Compound	Space group	Case	Functional	Surface formation energy [J/m^2]
CoAg2Cu(11-20)	R3m	8.1 Å film	r2SCAN	1.09